Calculated properties

thermal ALD of Mo on Mo(110) from Mo(CO)6, then H2, doses: 10 Pa for 2 s then 100 Pa for 10 s, with 5 s purges
functional: a mean-field microkinetic model on r2SCAN+rVV10//rev-vdW-DF2 (worse than guessing on published processes)
remark: this model missed its lab check; the model has no sink for the precursor's carbon, so any that stays limits growth; saturation is unsure, as dense layers rebuild the surface; unlimited, CVD-like growth from an endless supply of gas, with solid C favoured
net per-cycle Mo growth at 200 °C: 3.0 atoms/nm²
net per-cycle Mo growth at 300 °C: 1400 atoms/nm²
net per-cycle Mo growth at 400 °C: 50000 atoms/nm²

thermal ALD of MoSi2 on Si-terminated tetragonal MoSi2(112) from MoH2Cp2, then SiH3N(CH3)2, doses: 10 Pa for 2 s then 100 Pa for 10 s, with 5 s purges
functional: a mean-field microkinetic model on r2SCAN+rVV10//rev-vdW-DF2 (worse than guessing on published processes)
remark: this model missed its lab check; growth from the precursor alone may be false; the model has no sink for the precursor's carbon, so any that stays limits growth; saturation is unsure, as dense layers rebuild the surface; no growth of MoSi2, with solid SiC favoured; that may be false, as this functional puts deposition too far uphill; not yet steady
net per-cycle Mo growth at 200 °C: 0.00 atoms/nm²
net per-cycle Si growth at 200 °C: 0.00 atoms/nm²